First-principles data

## Ba4Fe2In2O9 (space group Fmmm)
PBE+U results
calculated band gap on the k-point mesh, which may exceed the true gap (0 if below 0.1 eV): 1.68 eV

## Zn3Fe3Sm2Si3 (space group Amm2, No. 38)
PBE results
remark: 4f levels left out
calculated band gap on the k-point mesh, which may exceed the true gap (0 if below 0.1 eV): 0.00 eV